Calculated properties

compound  symmetry  system  functional  result
ordered Ge₀.₇₅Si₀.₂₅O₂  P3₂21  silver interstitial  the study of a defect (r2SCAN, against HSE06's band edges)  defect formation energy at mid-gap under the most favorable growth conditions 1.16 eV; formation energy of the interstitial with the Fermi level at midgap, referenced to the pure element 1.16 eV
Ti2TaTl  Cmcm  -  r²SCAN  density ρ 10.97 g/cm3; decomposition energy ΔE_d (compound minus competing phases) 64 meV/atom; cohesion energy 4.84 eV atom⁻¹; DOS at E_F 1.03 per eV per atom
ZrNi₃Ge₂  C2/m  (100) surface  RPBE  ΔE_ads(OH) at the RPBE level -1.11 eV; chlorine adsorption energy calculated with the RPBE functional -1.74 eV; E_ads(Cl) − E_ads(OH) (RPBE) -0.638 eV
MgCoO₂  P4/mmm  (110) surface  r2SCAN+U+rVV10  γ_surf 1.24 J m-2